DFT results

Within SevenNet-0 (machine-learned potential), wurtzite GaN [P63mc] (+3.6% biaxial strain in the (0001) plane, other dimensions held) is found to have an E_strain of 39.04 meV/atom and an average in-plane normal stress (+ tensile, − compressive) of 13.65 GPa. alpha-GaPO4 [No. 152] (-1.2% biaxial strain in the (0001) plane) was studied in SevenNet-0 (machine-learned potential), where its E_strain equals 0.812 meV/atom and its average in-plane normal stress (+ tensile, − compressive) equals -0.800 GPa. Within PBEsol, Mg2ZnO3 [No. 71] (+4.5% biaxial strain in the (001) plane, other dimensions held) is found to have an E_strain of 43.29 meV/atom and an average in-plane normal stress (+ tensile, − compressive) of 15.12 GPa. β-quartz SiO2 (+2% biaxial strain in the (11-20) plane) was studied in BKS (force field), where its E_strain equals 8.104 meV/atom and its average in-plane normal stress (+ tensile, − compressive) equals 4.706 GPa. Within PET-OMAD-S (machine-learned potential), MgCd2Se3 [No. 4] (-0.5% uniaxial strain along [010]) is found to have an E_strain of 0.081 meV/atom and a stress along the uniaxial loading direction (positive for tension) of -0.184 GPa. InGaNSb [No. 160] (-1% biaxial strain in the (0001) plane) was studied in MACE-MPA-0 (machine-learned potential), where its E_strain equals 1.194 meV/atom and its average in-plane normal stress (+ tensile, − compressive) equals -0.857 GPa. Within SevenNet-0 (machine-learned potential), Hf2TaNi2Si3 [Cm] (-1.6% biaxial strain in the (001) plane) is found to have an E_strain of 5.932 meV/atom and an average in-plane normal stress (+ tensile, − compressive) of -4.026 GPa. CsSrBr3 [No. 62] (+3% biaxial strain in the (001) plane, other dimensions held) was studied in SevenNet-0 (machine-learned potential), where its E_strain equals 7.932 meV/atom and its average in-plane normal stress (+ tensile, − compressive) equals 0.960 GPa. Within SevenNet-l3i5 (machine-learned potential), Cu2GaAlO4 [No. 164] (+1.2% biaxial strain in the (0001) plane) is found to have an E_strain of 2.600 meV/atom and an average in-plane normal stress (+ tensile, − compressive) of 3.162 GPa. Within r2SCAN, Li2SbNbO6 [No. 148] (-2% uniaxial strain along [11-20]) (remark: doubtful: it includes the strain energy of another functional's geometry) is found to have an E_strain of 2.931 meV/atom. Within MACE-MPA-0 (machine-learned potential), Ru4Pt2NiAl7 [No. 99] (-1.6% uniaxial strain along [110]) is found to have an E_strain of 2.823 meV/atom and a stress along the uniaxial loading direction (positive for tension) of -4.151 GPa. Within MACE-MPA-0+D3(BJ) (machine-learned potential), Ga2Al2GeO8 [No. 12] (-1.2% uniaxial strain along [001]) is found to have an E_strain of 1.080 meV/atom and a stress along the uniaxial loading direction (positive for tension) of -2.691 GPa.